DFT results

crystal	space group	case	functional	remark	result
monoclinic HfO2	-	Cu–Zr complex (Cu_{i}–Zr_{Hf}), charge -1, atom: Cu with 4 O at 1.95 to 2.38 Å, 4 Hf at 2.54 to 2.81 Å and 1 Zr at 2.58 Å, part of the defect	PBEsol ΔSCF on r2SCAN geometries	such values missed their lab check, which had only other elements	Cu 2p XPS chemical shift vs. Cu on the Hf site (q = -3) 2.29 eV
initially bare TaN(100) in its cubic phase, after O-for-N substitution of 7.8 N per nm² at 2 O per N	-	cell area 0.77 nm²	r2SCAN+rVV10	a rebuilt layer, which a real surface needn't reach; r2SCAN+rVV10's magnetism here may be an artefact; the slab may be too thin; the starting surface has a lower form	broken backbonds per supercell 8
a-Ta2O5 (4.7 OH/nm²)	-	surface O atom (bonded to H and Ta, and to Mo of the adsorbate; 1.9 Å below the adsorbate-free surface's top heavy atom) beside intact adsorbed MoO2Cl2, θ = 0.79 nm⁻²	HSE06 ΔSCF on r2SCAN+rVV10 geometries	its lab check passed, but had no case like this; one small patch, and a learned potential made the glass; the surface is metastable, as it has a lower form	BE(O 1s) relative to E_vac of the surface prior to adsorption (single-line experimental calibration) 537.05 eV; O 1s binding energy shift relative to the substrate peak 1.73 eV
alpha-Al2O3	R-3c	Zr on Al's site, net spin 1 μB at charge 0 and 2 μB at charge -1	HISS	such values missed their lab check	PL FWHM (0 K, hole capture, initial charge -1) 0.71 eV